Q: What does r2SCAN meta-GGA give for an Er_Dy center in Dy2O3 (space group Ia-3, #206) (lattice site of multiplicity 8 and Wyckoff letter a, bonded to 6 O, bond lengths averaging 2.28 Å) (remark: this charge state isn't settled)?
A: The distance from the Er atom to its nearest neighbour, O (charge +1) is 2.18 Å and the displacement of the Er atom from the lattice site (charge +1) is 0.10 Å.